1. orthorhombic Bi$_2$OTe$_2$ (Cmc2$_1$): PET-OMat-S (machine-learned potential) volume 30.0 Å³ per atom
2. orthorhombic ordered In$_{0.5}$Al$_{0.5}$P (Pmmn): DFT-PBEsol density of electronic states g(E) within roughly 0.2 eV on either side of the Fermi level 0.456 states/eV per atom
3. tetragonal Ca$_5$Mg (P4/mmm): hybrid DFT (HSE06) density of electronic states g(E) within roughly 0.2 eV on either side of the Fermi level 0.924 states/eV per atom
4. CsRbAgSb (P21/m): SCAN+rVV10 volume 38.9 Å³ per atom
5. triclinic Pb$_2$AuI$_7$ (P$\bar{1}$): hybrid DFT (HSE06) calculated E$_g$ 1.53 eV
6. monoclinic ordered PtTeSe$_{0.5}$S$_{0.5}$ (Pm): DFT (LDA) (remark: doubtful: it relaxed to a cell whose proportions differ from the given one's by over 8%) density of electronic states g(E) within roughly 0.2 eV on either side of the Fermi level 0.345 states/eV per atom
7. SrTa2S5O (Cm), +2% uniaxial strain along [001], other dimensions held: DFT (r2SCAN) (remark: without LO-TO splitting) maximum zone-center phonon frequency (no LO-TO splitting) 550 1/cm
8. tetragonal ordered CsSr$_{0.5}$Ca$_{0.5}$IBr$_2$ (I4/mmm): MACE-MPA-0 (machine-learned potential) ΔE$_f$ -2.03 eV/atom
9. In3Ga2Al2P7 (I-4m2): hybrid DFT (HSE06) density 3.963 g/cm³, average nearest-neighbor distance ⟨d$_{NN}$⟩ 2.427 Å, a 3.990 Å, cell parameter along the c axis 39.72 Å, mean bond length between the P site and its 4 nearest neighbours 2.450 Å
10. trigonal Ga$_2$NAs (P3m1), ε$_{biax}$ = -1% in the (0001) plane: hybrid DFT (HSE06) volume 16.5 Å³ per atom
11. tetragonal GaAl$_6$As$_7$ (I$\bar{4}$m2): DFT (LDA) (remark: doubtful) electron effective mass m* 0.29 m_e
12. tetragonal Ru$_2$CuZn (P4mm): rev-vdW-DF2 volume 13.1 Å³ per atom